Calculations on the (10-10) facet of GaN (film thickness 5.6 Å) with SevenNet-0 (machine-learned potential) yield a surface energy per unit area of 1.36 J/m2.
Calculations on the (100) facet of tetragonal Ga4AlN5 in I-4, tetragonal (film thickness 10.6 Å) with PET-MAD-S 1.6 (machine-learned potential) yield a surface energy per unit area of 3.70 J/m2.
Calculations on hexagonal InAlSn4P2 in P-6m2, hexagonal with DFT-PBEsol yield a density of states N(E) averaged over approximately EF ± 0.4 eV of 0.432 states/eV per atom.
With DFT-PBEsol, we obtain for N substituting for C in Si2CGe in P3m1 (1 in 9) a substitutional energy of -0.33 eV.
With DFT (LDA), we obtain for the (010) facet of orthorhombic SnSiO4 in Cmmm, orthorhombic (film thickness 12.9 Å) (remark: doubtful: it includes the strain energy of another functional's geometry) a surface energy per unit area of 1.50 J/m2.
With optB88-vdW, we obtain for Ti3VSi4 in Pmmm a density of states N(E) averaged over approximately EF ± 0.4 eV of 0.642 states/eV per atom.
With DFT-PBE, we obtain for the (001) facet of cubic NaSi2 in P4_132, cubic (film thickness 4.8 Å) a work function φ of 3.53 eV.
With DFT (LDA), we obtain for the (001) facet of rock-salt PbSe (film thickness 15.6 Å) a surface energy per unit area of 0.33 J/m2.